First-principles data

## Nb [Im-3m], C interstitial, C at the most stable site, with 6 Nb neighbors, diamond reference
r2SCAN+rVV10 on rescaled r2SCAN geometries results
remark: the same calculation in r2SCAN missed its lab check on heats of solution
solution energy (without zero-point energy): -1.06 eV

## TiTaN₂ [I4₁/amd], Co incorporated on the N sublattice, chemically ordered alloy
PBEsol on r2SCAN geometries results
remark: not checked against measurements
solution energy (against bulk Co and N2): 4.78 eV